[DFT-r2SCAN] Cu₂Au₅ (space group C2/c, #15), (101) face: surface energy = 1.04 J/m²
[DFT-r2SCAN] LuZrCo₂Si₂ (space group P2₁/m, #11), (100) face: surface energy = 1.97 J/m²
[DFT-r2SCAN] TiBeGa (space group P6₃/mmc, #194), (10-14) face: surface energy = 1.97 J/m²
[DFT-r2SCAN] trizirconium tetranitride (space group Cmcm, #63), (130) face: surface energy = 1.61 J/m²
[DFT-r2SCAN] Li2BaSrSb2 (space group P-3m1), (01-11) surface: surface energy = 0.59 J/m²
[DFT-r2SCAN] ZnBeTe₂ (space group Cmmm, #65), (100) face: surface energy = 0.29 J/m²
[DFT-r2SCAN] SrThO3 (space group R3c), (11-20) surface: surface energy = 1.03 J/m²
[DFT-r2SCAN] MnNi₂Pt₃ (space group P4/mmm, #123), (203) face: surface energy = 2.28 J/m²
[DFT-r2SCAN] CuBe₃ (space group R3m, #160), (01-18) face: surface energy = 2.36 J/m²
[r²SCAN+rVV10] niobium oxide trifluoride (space group Cmcm, #63), (100) face: surface energy = 0.22 J/m²
[r²SCAN+rVV10] Rh₂SnAs (space group P2₁/c, #14), (011) face: surface energy = 1.57 J/m²
[DFT-r2SCAN] MnAl2O5 (space group Cmcm), (011) surface: surface energy = 1.26 J/m²
[r²SCAN+rVV10] CdIn₂Zr₂S₈ (space group Imm2, #44), (013) face: surface energy = 0.56 J/m²
[DFT-r2SCAN] YFe₂Si₂ (space group I4/mmm, #139), (116) face: surface energy = 1.81 J/m²
[DFT-r2SCAN] chrysoberyl-type beryllium chromite, (201) face (remark: may be polar): surface energy = 2.01 J/m²
[r²SCAN+rVV10] NiIrGe₂ (space group P2₁, #4), (201) face, no spin (remark: perhaps lowered by a distortion): surface energy = 0.92 J/m²